DFT results

## α-quartz silica, complex of a magnesium-on-silicon substitution and a tin-on-silicon substitution, charge -1, spin 1/2, about C1 symmetry, nucleus: Si with 4 O at 1.60 to 1.62 Å, 4.62 Å from the atom with the most spin
HSE06 results
remark: HSE06, which gave the structure, may spread the hole too far; the isotropic part lacks core polarization
isotropic ²⁹Si hyperfine coupling a: 0.94 MHz
axial ²⁹Si hyperfine coupling b (A∥ = a + 2b): -0.08 MHz

## β-silicon nitride, rhodium-on-silicon substitution, charge -1, spin 1, about C1 symmetry, nucleus: Si with 4 N at 1.68 to 1.77 Å, 2.85 Å from the atom with the most spin
PBEsol on HSE06 geometries results
remark: the isotropic part lacks core polarization
isotropic ²⁹Si hyperfine coupling a: 3.25 MHz
axial ²⁹Si hyperfine coupling b (A∥ = a + 2b): -0.71 MHz

## silicon, rhenium interstitial, charge 0, spin 1/2, about D2 symmetry, nucleus: Si with 4 Si at 2.35 to 2.36 Å, 4.5 Å from the atom with the most spin, mean of 4 alike, the lower in axial coupling's size of 2 such
DD-PBE0 on HSE06 geometries results
remark: the isotropic part lacks core polarization
isotropic ²⁹Si hyperfine coupling a: -11.2 MHz
axial ²⁹Si hyperfine coupling b (A∥ = a + 2b): -0.46 MHz

## zinc-blende Si0.5Ge0.5, manganese-on-silicon substitution, an ordered alloy, charge -1, spin 2, about Cs symmetry, nucleus: Si with 4 Ge at 2.37 to 2.41 Å, 3.95 Å from the atom with the most spin, mean of 3 alike
PBEsol on HSE06 geometries results
remark: may be spin-contaminated; the isotropic part lacks core polarization
isotropic ²⁹Si hyperfine coupling a: -7.10 MHz
axial ²⁹Si hyperfine coupling b (A∥ = a + 2b): -0.58 MHz

## 4H-SiC [P63mc], vanadium (V, which isn't a vacancy) on Si's site next to interstitial H, 4H polytype, charge -2, spin 1, on the quasi-cubic site of Si, about Cs symmetry, nucleus: Si with 4 C at 1.82 to 1.90 Å, 3.11 Å from the atom with the most spin, mean of 2 alike
PBEsol on HSE06 geometries results
remark: the isotropic part lacks core polarization
isotropic ²⁹Si hyperfine coupling a: -23.9 MHz
axial ²⁹Si hyperfine coupling b (A∥ = a + 2b): -0.95 MHz

## hafnium silicate [I4_1/amd], complex of a boron-on-silicon substitution and a phosphorus-on-silicon substitution, charge -1, spin 1/2, about C1 symmetry, nucleus: Si with 4 O at 1.62 to 1.63 Å, 5.49 Å from the atom with the most spin
r2SCAN on HSE06 geometries results
remark: this charge is never the stable one; the isotropic part lacks core polarization
isotropic ²⁹Si hyperfine coupling a: -1.86 MHz
axial ²⁹Si hyperfine coupling b (A∥ = a + 2b): -0.22 MHz

## zinc-blende GaAs [F-43m], N on As's site next to Si on Ga's site, charge 0, spin 1/2, about Cs symmetry, nucleus: Si with 1 N at 1.83 Å and 3 As at 2.45 to 2.46 Å, part of the defect and with the most spin
DD-PBE0 on HSE06 geometries results
remark: this charge is never the stable one; probably depends on the cell's size; the isotropic part lacks core polarization
isotropic ²⁹Si hyperfine coupling a: -298 MHz
axial ²⁹Si hyperfine coupling b (A∥ = a + 2b): -1.76 MHz

## sinoite (disilicon dinitride oxide), manganese-on-silicon substitution, charge -1, spin 2, about C1 symmetry, nucleus: Si with 1 O at 1.64 Å and 3 N at 1.67 to 1.74 Å, 3.13 Å from the atom with the most spin
HSE06 results
remark: the isotropic part lacks core polarization
isotropic ²⁹Si hyperfine coupling a: -4.72 MHz
axial ²⁹Si hyperfine coupling b (A∥ = a + 2b): -0.53 MHz

## monoclinic hafnium oxide, complex of a lutetium-on-hafnium substitution and a silicon-on-hafnium substitution, charge 0, spin 1/2, about C1 symmetry, nucleus: Si with 5 O at 1.67 to 1.84 Å, part of the defect, 2.95 Å from the atom with the most spin
DD-PBE0 on HSE06 geometries results
remark: a lower, rearranged state exists; the isotropic part lacks core polarization
isotropic ²⁹Si hyperfine coupling a: 18.1 MHz
axial ²⁹Si hyperfine coupling b (A∥ = a + 2b): -0.41 MHz

## wurtzite AlN [P63mc], Si on Al's site next to a vacancy of Al, charge 0, spin 1, about C1 symmetry, nucleus: Si with 4 N at 1.69 to 1.80 Å, part of the defect, 5.01 Å from the atom with the most spin
r2SCAN on HSE06 geometries results
remark: the isotropic part lacks core polarization
isotropic ²⁹Si hyperfine coupling a: 0.62 MHz
axial ²⁹Si hyperfine coupling b (A∥ = a + 2b): -0.20 MHz

## gallium nitride, complex of a calcium-on-gallium substitution and a silicon-on-gallium substitution, charge +1, spin 1/2, about C1 symmetry, nucleus: Si with 4 N at 1.73 to 1.80 Å, part of the defect, 5.36 Å from the atom with the most spin
HSE06 results
remark: the isotropic part lacks core polarization
isotropic ²⁹Si hyperfine coupling a: 0.18 MHz
axial ²⁹Si hyperfine coupling b (A∥ = a + 2b): -0.11 MHz

## zircon-type ZrSiO4, complex of a vacancy on the oxygen sublattice and a vacancy on the silicon sublattice, charge -1, spin 1/2, about C1 symmetry, nucleus: Si with 4 O at 1.62 to 1.63 Å, 3.74 Å from the atom with the most spin
PBEsol on HSE06 geometries results
remark: this charge is never the stable one; the isotropic part lacks core polarization
isotropic ²⁹Si hyperfine coupling a: -27.4 MHz
axial ²⁹Si hyperfine coupling b (A∥ = a + 2b): -3.17 MHz